Calculated properties

r2SCAN predicts that cubic MgO₂ (magnesium peroxide) (Pa3̄, #205) (-3% uniaxial strain along [001]) has a lowest optical phonon at the zone centre (negative if imaginary) of 222.2 cm⁻¹.
PBEsol gives Y3TaS7 (Cmcm) a lowest optical phonon at the zone centre (negative if imaginary) of -98.04 cm⁻¹.
HSEsol predicts that tetragonal LaZn₂P₂ (I4/mmm, #139) (on the lattice of LaCu2P2) has a lowest optical phonon at the zone centre (negative if imaginary) of 114.4 cm⁻¹.
r2SCAN gives K2HfCl2Br4 (C2/m) a lowest optical phonon at the zone centre (negative if imaginary) of -27.90 cm⁻¹, a mean electronic relative permittivity of 3.023 and a long-wavelength refractive index (mean over directions) of 1.739.
HSE06 gives SnSi7 (Cm) (+1.6% biaxial strain in the (001) plane) a lowest optical phonon at the zone centre (negative if imaginary) of 81.88 cm⁻¹.
PBEsol predicts that InGa2As3 (C2/m) has a lowest optical phonon at the zone centre (negative if imaginary) of 39.26 cm⁻¹, a mean lattice thermal conductivity at 300 K of 12.40 W/(m K) and a mean lattice thermal conductivity at 300 K with a single isotope of each element of 12.46 W/(m K).
PBEsol predicts that orthorhombic Ti₂CSi (Imm2, #44) has a lowest optical phonon at the zone centre (negative if imaginary) of 213.5 cm⁻¹.
PET-MAD-S 1.6 (machine-learned potential) gives orthorhombic TiRh₅ (Cmmm, #65) (-1% uniaxial strain along [001]) a lowest optical phonon at the zone centre (negative if imaginary) of 126.4 cm⁻¹.